Crystal	Symmetry	System	Functional	Work function [eV]
B2 AuMg	Pm-3m	(110) surface, 13.8 Å film	optB86b-vdW	4.3
monoclinic ordered Si1.5Ge0.5C(010) surface	Cc	film thickness 5.0 Å	DFT-PBE	5.0
orthorhombic MoReS4	Pmma	free-standing 2D crystal, 1-layer slab	DFT (LDA)	4.8
NaPb3	Pm-3m	(111) surface, 14.0 Å film	DFT (r2SCAN)	3.6
C11b Hf2Cu(001) surface	-	film thickness 16.5 Å	DFT-PBEsol	4.0
orthorhombic ordered Zr0.5Ti0.5N(010) surface	Pmmn	film thickness 8.9 Å	DFT-PBEsol	2.6
orthorhombic PtNiGe2(100) surface	Pmn2_1	film thickness 7.1 Å	DFT-PBEsol	4.6
MoWN2	P-6m2	(11-20) surface, 7.1 Å film	DFT-PBEsol	4.5